formula & system & theory & remark & result \\
\hline
a-InGaZnO4 at a low density of 5.24 g/cm³ & In atom (bonded to 5 O; 3.57 Å from the defect) at an O vacancy holding one H (charge +1; as H on metal; the missing O was bonded to 2 In and 2 Zn; nearest metals In at 2.2 Å, Zn at 2.3 Å, Zn at 3.2 Å, In at 3.3 Å and Ga at 3.5 Å) & DFT-r2SCAN & such values missed their lab check, which had only other elements; a learned potential made the glass; includes a lasting rearrangement of the glass; the sign means little, as η is near 1 & ¹¹⁵In quadrupole coupling C_Q (eQV_zz/h) 237 MHz; quadrupolar asymmetry 0.93 \\
amorphous InGaO_x (In/Ga = 3/1) & In atom (bonded to 6 O; 3.98 Å from the defect) at an O vacancy (charge 0; the missing O was bonded to 3 In and 1 Ga; nearest metals Ga at 1.5 Å, In at 1.8 Å, In at 2.4 Å, In at 3.3 Å and Ga at 3.3 Å) & DFT-r2SCAN & such values missed their lab check, which had only other elements; a learned potential made the glass & ¹¹⁵In quadrupole coupling C_Q (eQV_zz/h) -128 MHz; quadrupolar asymmetry 0.72 \\
amorphous In2O3 (a-In2O3) & In atom (with a share of the trapped electrons; neighbours O at 2.13, 2.16 and 2.19 Å; nearest metal In at 3.18 Å; 2.95 Å from the defect) at interstitial H (charge -1; as a hydroxyl; nearest metals In at 2.9 Å, In at 2.9 Å, In at 2.9 Å, In at 3.0 Å and In at 3.0 Å) & LAK on r2SCAN geometries & such values missed their lab check, which had only other elements; a learned potential made the glass; it may ionize in a larger cell; metals trap two of the electrons, and in HSE06 such forms are almost never as stable as charge +1; includes a lasting rearrangement of the glass & ¹¹⁵In quadrupole coupling C_Q (eQV_zz/h) 181 MHz; quadrupolar asymmetry 0.77 \\
amorphous multicomponent oxide with In, Ga and Zn cations in a mole ratio of 2:1:1 & In atom (bonded to 6 O; 2.70 Å from the defect) at interstitial H (charge +1; as a hydroxyl; nearest metals In at 2.7 Å, In at 2.7 Å, In at 2.8 Å, In at 3.2 Å and Ga at 3.4 Å) & DFT-r2SCAN & such values missed their lab check, which had only other elements; a learned potential made the glass & ¹¹⁵In quadrupole coupling C_Q (eQV_zz/h) 140 MHz; quadrupolar asymmetry 0.76 \\
amorphous In-Ga-Zn oxide (In:Ga:Zn = 2:1:2) & In atom (bonded to 5 O; to 6 O without the defect; 2.69 Å from the defect) at an O vacancy (charge +2; the missing O was bonded to 1 In and 2 Ga; nearest metals Ga at 2.6 Å, In at 2.7 Å, Ga at 2.8 Å, Zn at 3.3 Å and Ga at 3.3 Å) & HSE06 on r2SCAN geometries & such values missed their lab check, which had only other elements; a learned potential made the glass; the sign means little, as η is near 1 & ¹¹⁵In quadrupole coupling C_Q (eQV_zz/h) 308 MHz \\
amorphous multicomponent oxide with In, Ga and Zn cations in a mole ratio of 4:2:3 & In atom (bonded to 6 O; 3.80 Å from the defect) at an O vacancy (charge 0; the missing O was bonded to 3 In and 1 Zn; nearest metals In at 1.7 Å, In at 2.1 Å, Zn at 2.4 Å, In at 2.7 Å and Zn at 3.1 Å) & LAK on r2SCAN geometries & such values missed their lab check, which had only other elements; a learned potential made the glass; it may ionize in a larger cell & ¹¹⁵In quadrupole coupling C_Q (eQV_zz/h) -123 MHz \\
amorphous multicomponent oxide with In, Ga and Zn cations in a mole ratio of 3:1:2 & In atom (bonded to 6 O at 2.14 to 2.39 Å), non-defective cell, melt-quench realization 6 & HSE06 on r2SCAN geometries & such values missed their lab check, which had only other elements; a learned potential made the glass & ¹¹⁵In quadrupole coupling C_Q (eQV_zz/h) 186 MHz \\
amorphous InGaO_x (In/Ga = 1/5) & In atom (bonded to 5 O; 3.04 Å from the defect) at an O vacancy holding one H (charge +1; as H on metal; the missing O was bonded to 3 Ga; nearest metals Ga at 1.9 Å, Ga at 2.1 Å, Ga at 2.3 Å, In at 3.0 Å and Ga at 3.4 Å) & LAK on r2SCAN geometries & such values missed their lab check, which had only other elements; a learned potential made the glass & ¹¹⁵In quadrupole coupling C_Q (eQV_zz/h) -172 MHz \\